| crystal | case | method | remark | result |
|---|---|---|---|---|
| hydroxylated monoclinic HfO2(-111), with 2.3 terminal OH and 2.3 bridging OH per nm² | reaction [C6H6N]* + MoCl5 → Cl* + [C6H6N]MoCl4 at a full inhibitor layer of aniline (bound by aniline + OH* → C6H6N* + H2O; 4.6 per nm²), 1.31 nm² cell, gas at 10 Pa | transition-state theory on r2SCAN+rVV10 | not checked against measurements; a higher saddle may lie on the way; an unconfirmed saddle; with estimated vibrations | Arrhenius activation energy referenced to the adsorbed state at 400 °C 2.90 eV; log10 A (s⁻¹), reaction from the adsorbed state, 400 °C 12.0; log k (base 10, k in s⁻¹) for the surface reaction from the adsorbed state at 400 °C -9.7; log10(k_−1/s⁻¹) for the reverse step at 400 °C -14.5; log10 of the reactive uptake coefficient at 400 °C -22.2 |
| bare W(110) surface | reaction C6H18NSi2* → CH2* + C5H16NSi2* at a full inhibitor layer of hexamethyldisilazane (bound by SiMe3(NHSiMe3) → Si2C6H18N* + ½ H2; 2.0 per nm²), 1.48 nm² supercell | rev-vdW-DF2//r2SCAN+rVV10 | r2SCAN+rVV10 missed its lab check on layers' densities and losses; some of the layer's molecules broke further as it was packed; the products may lie far above their lowest places | reaction energy to the adsorbed products -0.14 eV |
| bare TiN(100) surface | tricarbonyl(trimethylenemethane)ruthenium adsorbed on a full inhibitor layer of CF3C2H4SH (bound by CF3C2H4SH → C3H4SF3* + ½ H2; 5.6 per nm²), less one molecule per cell,, 1.78 nm² supercell | r2SCAN+rVV10 | not checked against measurements; its electronic state is in doubt | molecular adsorption energy (negative if bound) -0.64 eV |
| bare Ru(0001) surface | reaction MoO2(acac)2 → MoO(acac)2* + O* (MoO2(acac)2 = bis(acetylacetonato)dioxomolybdenum), at a gas pressure of 10 Pa, in a 1.57 nm² simulation cell | transition-state theory on optB88-vdW//r2SCAN+rVV10 | r2SCAN+rVV10 missed its lab check on sticking probabilities; a bond of the adsorbed molecule is much longer than in the gas; an unconfirmed saddle; other bonds change too; the product can fall back, so it assumes a further step that takes 1 s; with estimated vibrations | lg(r_net / s⁻¹) per site, competing pathways excluded, T = 150 °C 1.4; lg(r_net / s⁻¹) per site, competing pathways excluded, T = 250 °C 1.2; lg(r_net / s⁻¹) per site, competing pathways excluded, T = 350 °C 1.0; lg(r_net / s⁻¹) per site, competing pathways excluded, T = 450 °C 0.9 |
| a-SiO2 slab with 4.1 surface OH per nm² | (1,3-cyclohexadiene)(methylcyclopentadienyl)iridium adsorbed, 1.45 nm² supercell | rev-vdW-DF2//r2SCAN+rVV10 | not checked against measurements; one patch of a glass that a learned potential made; the slab has a lower form | molecular adsorption energy (negative if bound) -1.01 eV |